Calculated properties

Q: What does r2SCAN give for Y6IrAg5 (Cmmm)?
A: The width of hyperbolic range is 0.00 eV and the mean interband ε2 from 800 to 2500 nm is 27.

Task: estimate the r2SCAN result for SrNb3S6 (P63/mcm).
Answer: width of hyperbolic range 0.36 eV and mean interband ε2 from 800 to 2500 nm 0.02